DFT results

According to TASK, V_O with 2 N substituting for 2 adjacent O, near the amorphous Al$_{2}$O$_{3}$/amorphous InGaZnO$_{4}$ interface (at a depth of 2.0 Å in amorphous Al$_{2}$O$_{3}$ from interface 1) (remark: one site in one model; shallow levels aren't counted; includes a wider rearrangement of the stack) has a stable charge state at the a-InGaZnO$_{4}$ VBM of 3 e and a stable charge state at the CBM of amorphous InGaZnO$_{4}$ of 0.00 e.
At the hybrid DFT (HSE06) level, an O vacancy near the interface of amorphous SiO2 on amorphous InGaZnO4 (3.1 Å into the amorphous InGaZnO4 from interface 2, at a site bonded to 1 Ga + 1 In + 1 Zn) (remark: one site in one model; shallow levels aren't counted; a lower structure may be missing) shows a stable charge state at the a-InGaZnO$_{4}$ VBM of 2 e and a stable charge state at the CBM of amorphous InGaZnO$_{4}$ of 0.00 e.